DFT results

formula & space group & system & method & remark & calculated smallest valence-to-conduction band gap at the same k-point [eV] \\
\hline
Ca2LaTaO6(010) & C2/m & 8.8 Å film & HISS & doubtful: the cells may differ in a second way, such as a distortion that only some of them made, so their differences needn't come from the stated change & 4.338 \\